{"formula": "trigonal ditantalum carbide (Ta2C)", "sg": "P-3m1, #164", "case": "vacancy-mediated aluminum diffusion, substitutional on the Ta site, paired with V_Ta", "xc": "optB86b-vdW on r2SCAN geometries", "remark": "not checked against measurements; activation energies built on it missed their lab check", "migration barrier within the (001) plane [eV]": 3.29, "upper bound on the migration barrier for three-dimensional diffusion [eV]": 5.60, "E_saddle,max (solute hops) − E_min (solute–vacancy pair) [eV]": 1.70}
{"formula": "diffusion of the interstitial Al in bulk rock-salt TiN", "xc": "PBEsol", "remark": "not checked against measurements", "energy barrier for migration [eV]": 1.89}